DFT results

A S-on-I substitution (SI) in LaFBrI (R3m, No. 160) (substituted fraction x = 1/7) was studied in r²SCAN+D4, where its substitution energy E_sub equals 2.24 eV. Within PET-OMat-S (machine-learned potential), a Pb-on-In substitution (PbIn) in In2GaAs2Sb (I-4m2, No. 119) (substituted fraction x = 1/10) is found to have a substitution energy E_sub of 0.80 eV. Within r²SCAN+D3(BJ), an Al-on-In substitution (AlIn) in KInO2 (potassium indium oxide) (R-3m, No. 166) (substituted fraction x = 1/7) is found to have a substitution energy E_sub of -2.61 eV. Within BEEF-vdW, I substituting for Te in CoTeBr (Cm) (1 in 12) (remark: doubtful: it includes the strain energy of another functional's geometry) is found to have a substitution energy E_sub of 0.59 eV. Lu substituting for Sc in BaScAu (P4/nmm) (1 in 8) was studied in DFT (r2SCAN), where its substitution energy E_sub equals -0.06 eV. As substituting for Se (next to 4 Mg) in Mg2HgZn2Se5 (I-4m2) (1 in 25) was studied in DFT-PBEsol, where its substitution energy E_sub equals 2.92 eV. A Cl-on-O substitution (ClO) (next to 3 Ge) in ordered Ge0.5Si0.5O2 (Pmmm, No. 47) (substituted fraction x = 1/32) was studied in DFT (r2SCAN) (remark: doubtful), where its substitution energy E_sub equals 8.35 eV. An Ag-on-Mo substitution (AgMo) in beta-Mn-type Mo3Al2C (substituted fraction x = 1/12) was studied in WC (remark: doubtful: it includes the strain energy of another functional's geometry), where its substitution energy E_sub equals 1.80 eV. Within MS0, a W-on-Zr substitution (WZr) in ZrS (zirconium monosulfide) (P4/nmm, No. 129) (substituted fraction x = 1/16) (remark: doubtful: it includes the strain energy of another functional's geometry) is found to have a substitution energy E_sub of 3.45 eV. Within DFT (r2SCAN), Mo substituting for Ti (site 1 of 2) in Ti3C2O (C2/m) (1 in 18) is found to have a substitution energy E_sub of 2.25 eV. Si substituting for Ge (site 3 of 3) in Y2Pt3AlGe4 (P-4m2) (1 in 16) was studied in DFT (r2SCAN), where its substitution energy E_sub equals -0.43 eV. A Ni-on-Au substitution (NiAu) (site 2 of 2) in Tl2Au4S3 (thallium gold sulfide) (Pmmn, No. 59) (substituted fraction x = 1/16) was studied in MACE-MPA-0 (machine-learned potential), where its substitution energy E_sub equals 0.54 eV. Within MACE-MPA-0 (machine-learned potential), a Te-on-Se substitution (TeSe) (next to 4 Zn) in CdZn7S6Se2 (P1, No. 1) (substituted fraction x = 1/4) is found to have a substitution energy E_sub of 0.84 eV. A Cd-on-Ni substitution (CdNi) in Ni-In compound Ni2In3 (P-3m1, No. 164) (substituted fraction x = 1/12) was studied in AM05 (remark: doubtful: it includes the strain energy of another functional's geometry), where its substitution energy E_sub equals 1.21 eV. Within DFT-PBEsol, a Bi-on-Ta substitution (BiTa) in Ba3Ta4O12 (barium tantalum oxide) (Im-3m, No. 229) (substituted fraction x = 1/8) is found to have a substitution energy E_sub of 5.41 eV. Within PET-OMat-S (machine-learned potential), a Be-on-Ge substitution (BeGe) in L12 Ni3Ge (Pm-3m, No. 221) (substituted fraction x = 1/8) is found to have a substitution energy E_sub of 0.53 eV. Au substituting for Mg in MgGeAs2 (I-42d) (1 in 8) was studied in MACE-MPA-0 (machine-learned potential), where its substitution energy E_sub equals 1.11 eV. Within WC, a Sn-on-Sb substitution (SnSb) in double perovskite Ba2ScSbO6 (substituted fraction x = 1/4) (remark: doubtful: it includes the strain energy of another functional's geometry) is found to have a substitution energy E_sub of 0.96 eV. A Sn-on-Ti substitution (SnTi) in LiNbO3-type zinc metatitanate (substituted fraction x = 1/8) was studied in DFT (r2SCAN), where its substitution energy E_sub equals 4.59 eV. Within PET-OMat-S (machine-learned potential), a Te-on-Bi substitution (TeBi) (site 1 of 2) in NaScBi2O6 (sodium scandium bismuth oxide) (R3, No. 146) (substituted fraction x = 1/8) is found to have a substitution energy E_sub of -0.98 eV. A Zn-on-Pd substitution (ZnPd) in PdSe2 (palladium diselenide) (Pa-3, No. 205) (substituted fraction x = 1/8) was studied in hybrid DFT (HSE06), where its substitution energy E_sub equals -0.21 eV. A Lu-on-Ca substitution (LuCa) in CaTiF6 (calcium hexafluorotitanate) (C2/m, No. 12) (substituted fraction x = 1/4) was studied in BEEF-vdW (remark: doubtful: it includes the strain energy of another functional's geometry), where its substitution energy E_sub equals -0.22 eV. A Cu-on-Pb substitution (CuPb) in zero-dimensional perovskite tetracesium lead hexabromide (R-3c, No. 167) (substituted fraction x = 1/4) was studied in hybrid DFT (HSE06), where its substitution energy E_sub equals 2.08 eV. Within r²SCAN+rVV10, a Ta-on-W substitution (TaW) in Ti-Nb-W-Al compound TiNbWAl5 (P4/mmm, No. 123) (substituted fraction x = 1/4) is found to have a substitution energy E_sub of -1.04 eV.